{"compound": "Ti2VCN2", "space_group": "P-3m1", "method": "BLYP", "remark": "doubtful", "formation energy [eV/atom]": -1.2}
{"compound": "IrNiGeSi", "space_group": "Pm", "method": "PBE", "formation energy [eV/atom]": -0.4}